{"compound": "elpasolite Rb2NaInF6", "system": "neutral F_i, 30-atom cell, from the pure elements", "method": "r²SCAN+D3(BJ)-ATM", "remark": "doubtful: it includes the strain energy of another functional's geometry", "formation energy [eV]": 0.59}
{"compound": "Ir3PtGe4", "space_group": "Pm", "system": "neutral Ge_i, 32-atom cell, from the pure elements", "method": "r2SCAN", "formation energy [eV]": 3.21}
{"compound": "ordered PtS0.2Se1.6Te0.2", "space_group": "P3m1", "system": "neutral V_Pt (site 5 of 5), 45-atom cell, from the pure elements", "method": "optB88-vdW", "remark": "doubtful: it includes the strain energy of another functional's geometry", "formation energy [eV]": 1.79}
{"compound": "Ir2Zn2Ga", "space_group": "P4/mbm", "system": "neutral V_Zn, 30-atom cell, from the pure elements", "method": "OFR2", "remark": "doubtful: it includes the strain energy of another functional's geometry", "formation energy [eV]": 1.56}